Ge at the (10-11)[1-210] symmetric tilt grain boundary in hcp Ru (one solute atom per 0.66 nm²) was studied in r2SCAN (remark: only its sign was checked against measurements), where its Rice-Wang change in the work of separation per solute atom (negative if embrittling) (solute at its most stable site on either fracture surface) equals -1.39 eV and its change in the work of separation per area (solute at its most stable site on either fracture surface) equals -0.34 J/m². Within r2SCAN, Bi segregated at the Σ5 (210)[001] symmetric tilt grain boundary in fcc Cu (one impurity atom per 0.86 nm²) (remark: only its sign was checked against measurements) is found to have a Rice-Wang change in the work of separation per solute atom (negative if embrittling) (solute left where the cleavage finds it) of -1.93 eV and a change in the work of separation per area (solute left where the cleavage finds it) of -0.36 J/m². Within PBEsol, O impurity at the Sigma 11 (113) symmetric tilt boundary about [1-10] in fcc Ir (one impurity atom per 0.86 nm²) (remark: only its sign in r2SCAN was checked against measurements) is found to have a Rice-Wang change in the work of separation per solute atom (negative if embrittling) (solute at its most stable site on either fracture surface) of -3.99 eV. Within PBEsol, H impurity at the Sigma 11 (113) symmetric tilt boundary about [1-10] in fcc Rh (one impurity atom per 0.84 nm²) (remark: only its sign in r2SCAN was checked against measurements) is found to have a Rice-Wang change in the work of separation per solute atom (negative if embrittling) (solute left where the cleavage finds it) of -0.63 eV. S substituting for Si at the coincidence interface of Si-terminated CoSi2(111) with N-terminated WC-type TaN(0001) (one solute atom per 0.86 nm², matched at 7:12 surface cells, rotated by 10.9°, TaN strained by -2.2% and -2.2%) was studied in RPBE (remark: the same calculation in r2SCAN missed its lab check; an idealized interface, with no sites tried inside the TaN; a lower structure may exist; the clean interface may be only metastable; the conductor would break within itself first; the fracture surfaces are metastable), where its Rice-Wang change in the work of separation per solute atom (negative if embrittling) (solute on the CoSi2 fracture surface) equals -1.30 eV. Pt at the Σ3 (112)[1-10] symmetric tilt grain boundary in bcc Mo (one solute atom per 0.73 nm²) was studied in r2SCAN (remark: only its sign was checked against measurements), where its Rice-Wang change in the work of separation per solute atom (negative if embrittling) (solute at its most stable site on either fracture surface) equals -0.71 eV and its change in the work of separation per area (solute at its most stable site on either fracture surface) equals -0.16 J/m². Co at the coincidence boundary between Ru (0001) and TiN (001) (one solute per 1.01 nm² of interface, lattice-matched at 16:11 surface cells with a 4.3° twist, mismatch strain of 3.1% and -0.2% taken up by TiN) was studied in PBEsol (remark: the same calculation in r2SCAN missed its lab check; an idealized interface, with no sites tried inside the TiN), where its Rice-Wang change in the work of separation per solute atom (negative if embrittling) (solute on the Ru fracture surface) equals 0.83 eV. Mn at the Rh(111)/TiN(111) coincidence interface with Ti-terminated TiN (one solute per 1.00 nm² of interface, lattice-matched at 16:13 surface cells with a 13.9° twist, mismatch strain of -0.4% and -0.4% taken up by TiN) was studied in PBEsol (remark: the same calculation in r2SCAN missed its lab check; an idealized interface, with no sites tried inside the TiN; the conductor would break within itself first), where its Rice-Wang change in the work of separation per solute atom (negative if embrittling) (solute on the Rh fracture surface) equals -0.03 eV. Within PBEsol, Si at the coincidence interface of Cu(111) with Ti-terminated TiN(111) (one solute atom per 0.66 nm², matched at 4:3 surface cells, rotated by 30°, TiN strained by -2.4% and -2.4%) (remark: the same calculation in r2SCAN missed its lab check; an idealized interface, with no sites tried inside the TiN; the conductor would break within itself first) is found to have a Rice-Wang change in the work of separation per solute atom (negative if embrittling) (solute on the TiN fracture surface) of 0.63 eV. Within r2SCAN, C at the coincidence interface of Ru(0001) with β-Si3N4(0001) (one solute per 1.58 nm² of interface, lattice-matched at 25:3 surface cells with a 30° twist, mismatch strain of 2.6% and 2.6% taken up by Si3N4) (remark: this method missed its lab check; an idealized interface, with no sites tried inside the Si3N4) is found to have a Rice-Wang change in the work of separation per solute atom (negative if embrittling) (solute on the Ru fracture surface) of -0.54 eV and a change in the work of separation per area (solute on the Ru fracture surface) of -0.05 J/m². Within RPBE, Si substituting for Ni at the coincidence interface of NiAl(110) with Ta-terminated WC-type TaN(0001) (one solute per 1.51 nm² of interface, lattice-matched at 13:20 surface cells with a 16.1° twist, mismatch strain of 1.5% and -0.6% taken up by TaN) (remark: the same calculation in r2SCAN missed its lab check; an idealized interface, with no sites tried inside the TaN; the conductor would break within itself first) is found to have a Rice-Wang change in the work of separation per solute atom (negative if embrittling) (solute on the TaN fracture surface) of -0.25 eV. S substituting for Si at the metastable form of the coincidence interface of tetragonal MoSi2(110) with O-terminated α-quartz SiO2(0001) (one solute per 1.59 nm² of interface, lattice-matched at 9:7 surface cells with a 19° twist, mismatch strain of 4.4% and 4% taken up by SiO2) was studied in RPBE (remark: the same calculation in r2SCAN missed its lab check; an idealized interface, with no sites tried inside the SiO2; the partner has distorted; the clean interface may be only metastable; the conductor would break within itself first; the fracture surfaces are metastable; the bare oxygen-rich face may have a lower form), where its Rice-Wang change in the work of separation per solute atom (negative if embrittling) (solute on the MoSi2 fracture surface) equals -1.17 eV. Al substituting for W at the (114)[1-10] symmetric tilt grain boundary in C11b WSi2 (one solute atom per 0.82 nm²) was studied in r2SCAN (remark: not checked against measurements), where its Rice-Wang change in the work of separation per solute atom (negative if embrittling) (solute at its most stable site on either fracture surface) equals -1.77 eV, its change in the work of separation per area (solute at its most stable site on either fracture surface) equals -0.35 J/m² and its free-surface segregation energy from a substitutional site in bulk WSi2 (negative if bound) (solute at its most stable site on either fracture surface) equals -3.79 eV. Co segregant at the Ta-terminated Mo(110)/WC-type TaN(0001) coincidence interface (one solute per 1.05 nm² of interface, lattice-matched at 15:14 surface cells with a 0.4° twist, mismatch strain of 1.4% and -0.7% taken up by TaN) was studied in r2SCAN (remark: this method missed its lab check; an idealized interface, with no sites tried inside the TaN; the host has moments that may be an artifact), where its Rice-Wang change in the work of separation per solute atom (negative if embrittling) (solute on the Mo fracture surface) equals -0.16 eV and its change in the work of separation per area (solute on the Mo fracture surface) equals -0.02 J/m². Within PBEsol, Mn→Rh substitution (Mn in place of Rh) at the Σ3 (111)[1-10] symmetric tilt GB in CsCl-structure RhAl (one impurity atom per 0.61 nm²) (remark: not checked against measurements; the fracture surfaces are metastable) is found to have a Rice-Wang change in the work of separation per solute atom (negative if embrittling) (solute at its most stable site on either fracture surface) of -1.03 eV. Within PBEsol, F interstitial at the (101) twin boundary in MnP-type NiSi (one impurity atom per 1.01 nm²) (remark: not checked against measurements; the fracture surfaces are metastable) is found to have a Rice-Wang change in the work of separation per solute atom (negative if embrittling) (solute at its most stable site on either fracture surface) of -2.72 eV. Within RPBE, interstitial C at the coincidence interface of Si-terminated CoSi2(111) with bcc Ta(110) (Γ = 1/1.22 atoms/nm², 5:8 interface supercell, twisted by 24.7°, Ta lattice strained 0.5% and -1.5%) (remark: the same calculation in r2SCAN missed its lab check; an idealized interface, with no sites tried inside the Ta; the conductor would break within itself first) is found to have a Rice-Wang change in the work of separation per solute atom (negative if embrittling) (solute on the CoSi2 fracture surface) of 2.13 eV. interstitial F at the Σ7 (321)[-111] symmetric tilt grain boundary in CsCl-type RuAl (one solute atom per 1.00 nm²) was studied in RPBE (remark: not checked against measurements), where its Rice-Wang change in the work of separation per solute atom (negative if embrittling) (solute at its most stable site on either fracture surface) equals -3.04 eV. Within RPBE, P segregant at the Ta-terminated Rh(111)/WC-type TaN(0001) coincidence interface (one solute per 1.00 nm² of interface, lattice-matched at 16:13 surface cells with a 13.9° twist, mismatch strain of 1.5% and 1.5% taken up by TaN) (remark: the same calculation in r2SCAN missed its lab check; an idealized interface, with no sites tried inside the TaN; the conductor would break within itself first) is found to have a Rice-Wang change in the work of separation per solute atom (negative if embrittling) (solute on the TaN fracture surface) of -1.73 eV. P substituting for Cu at the coincidence interface of Al-terminated θ-CuAl2(001) with TiN(001) (one solute per 0.72 nm² of interface, lattice-matched at 1:4 surface cells with a 0° twist, mismatch strain of 0.3% and 0.3% taken up by TiN) was studied in RPBE (remark: the same calculation in r2SCAN missed its lab check; an idealized interface, with no sites tried inside the TiN), where its Rice-Wang change in the work of separation per solute atom (negative if embrittling) (solute on the TiN fracture surface) equals 0.30 eV. Within PBEsol, P at the coincidence interface of Ir(111) with Ta-terminated WC-type TaN(0001) (one solute atom per 1.02 nm², matched at 16:13 surface cells, rotated by 13.9°, TaN strained by 2.7% and 2.7%) (remark: the same calculation in r2SCAN missed its lab check; an idealized interface, with no sites tried inside the TaN; the conductor would break within itself first) is found to have a Rice-Wang change in the work of separation per solute atom (negative if embrittling) (solute on the TaN fracture surface) of -2.60 eV. Ta at the coincidence boundary between Ru (0001) and 3C-SiC (111) terminated by Si (one solute per 0.76 nm² of interface, lattice-matched at 4:3 surface cells with a 30° twist, mismatch strain of 1.4% and 1.4% taken up by SiC) was studied in RPBE (remark: the same calculation in r2SCAN missed its lab check; an idealized interface, with no sites tried inside the SiC; a lower, rearranged form on a fracture surface isn't counted; includes a transfer of charge that parted faces wouldn't have), where its Rice-Wang change in the work of separation per solute atom (negative if embrittling) (solute on the SiC fracture surface) equals 2.77 eV. Cu replacing Si at the Σ11 (113)[1-10] STGB in fluorite-structure CoSi2 (one impurity atom per 0.94 nm²) was studied in r2SCAN (remark: not checked against measurements; the host has moments that may be an artifact; the fracture surfaces are metastable), where its Rice-Wang change in the work of separation per solute atom (negative if embrittling) (solute at its most stable site on either fracture surface) equals -0.27 eV, its change in the work of separation per area (solute at its most stable site on either fracture surface) equals -0.05 J/m² and its free-surface segregation energy from a substitutional site in bulk CoSi2 (negative if bound) (solute at its most stable site on either fracture surface) equals -1.54 eV. interstitial N at the coincidence interface of B20 CoSi(001) with N-terminated TiN(111) (one solute per 1.15 nm² of interface, lattice-matched at 6:15 surface cells with a 0° twist, mismatch strain of 1.5% and -2.4% taken up by TiN) was studied in PBEsol (remark: the same calculation in r2SCAN missed its lab check; an idealized interface, with no sites tried inside the TiN; the interface was relaxed in a higher electronic state), where its Rice-Wang change in the work of separation per solute atom (negative if embrittling) (solute on the TiN fracture surface) equals 0.14 eV. the B_Si substitutional defect at the coincidence interface formed by the Si-terminated (111) surfaces of CoSi2 and zinc-blende SiC (one solute per 1.10 nm² of interface, lattice-matched at 9:13 surface cells with a 13.9° twist, mismatch strain of 1.5% and 1.5% taken up by SiC) was studied in r2SCAN (remark: this method missed its lab check; an idealized interface, with no sites tried inside the SiC), where its Rice-Wang change in the work of separation per solute atom (negative if embrittling) (solute on the CoSi2 fracture surface) equals 0.23 eV and its change in the work of separation per area (solute on the CoSi2 fracture surface) equals 0.03 J/m². Within RPBE, phosphorus substituted for copper at the (112)[1-10] symmetrical tilt grain boundary in theta-CuAl2 (one impurity atom per 0.83 nm²) (remark: not checked against measurements; the fracture surfaces are metastable) is found to have a Rice-Wang change in the work of separation per solute atom (negative if embrittling) (solute left where the cleavage finds it) of -0.94 eV. N segregant at the Ta-terminated Cu(111)/WC-type TaN(0001) coincidence interface (one solute per 0.66 nm² of interface, lattice-matched at 4:3 surface cells with a 30° twist, mismatch strain of -0.6% and -0.6% taken up by TaN) was studied in PBEsol (remark: the same calculation in r2SCAN missed its lab check; an idealized interface, with no sites tried inside the TaN; the conductor would break within itself first), where its Rice-Wang change in the work of separation per solute atom (negative if embrittling) (solute on the TaN fracture surface) equals -1.91 eV. interstitial O at the coincidence interface of Al3Sc(111) with Ta-terminated WC-type TaN(0001) (one solute per 0.87 nm² of interface, lattice-matched at 1:4 surface cells with a 0° twist, mismatch strain of -1.6% and -1.6% taken up by TaN) was studied in RPBE (remark: the same calculation in r2SCAN missed its lab check; an idealized interface, with no sites tried inside the TaN; the conductor would break within itself first), where its Rice-Wang change in the work of separation per solute atom (negative if embrittling) (solute on the Al3Sc fracture surface) equals -1.48 eV. Within r2SCAN, N at the coincidence interface of Mo(110) with β-Si3N4(0001) (one solute atom per 1.05 nm², matched at 15:2 surface cells, rotated by 19.5°, Si3N4 strained by 3.6% and 1.5%) (remark: this method missed its lab check; an idealized interface, with no sites tried inside the Si3N4; the fracture surfaces are metastable; includes a transfer of charge that parted faces wouldn't have) is found to have a Rice-Wang change in the work of separation per solute atom (negative if embrittling) (solute on the Si3N4 fracture surface) of 2.55 eV and a change in the work of separation per area (solute on the Si3N4 fracture surface) of 0.39 J/m². interstitial N at the coincidence interface of NiAl(110) with O-terminated α-quartz SiO2(0001) (one solute atom per 1.74 nm², matched at 15:8 surface cells, rotated by 30°, SiO2 strained by 2.9% and 0.8%) was studied in PBEsol (remark: the same calculation in r2SCAN missed its lab check; an idealized interface, with no sites tried inside the SiO2; the partner has distorted; the fracture surfaces are metastable; the conductor would break within itself first; the bare oxygen-rich face may have a lower form), where its Rice-Wang change in the work of separation per solute atom (negative if embrittling) (solute on the NiAl fracture surface) equals -0.12 eV. Within r2SCAN, interfacial Ti at coincident Mo(110)/Ru(0001) (Γ = 1/1.05 atoms/nm², 15:16 interface supercell, twisted by 24.7°, Ru lattice strained 3% and 0.9%) (remark: this method missed its lab check; an idealized interface, with no sites tried inside the Ru) is found to have a Rice-Wang change in the work of separation per solute atom (negative if embrittling) (solute on the Mo fracture surface) of 0.03 eV and a change in the work of separation per area (solute on the Mo fracture surface) of 0.00 J/m².